Simulation summary

Crystal & Symmetry & Functional & Remark & Energy relative to the composition-weighted average of K2O and Na2O in their P42/mnm forms [meV/atom] \\
\hline
ordered K1.75Na0.25O & Imm2 & PBEsol+D3 & doubtful: it includes the strain energy of another functional's geometry & 10.04 \\
KNaO & Cmmm & PBE0 & doubtful: it includes the strain energy of another functional's geometry & 15.97 \\
K5Na3O4 & Imm2 & r2SCAN & - & 18.72 \\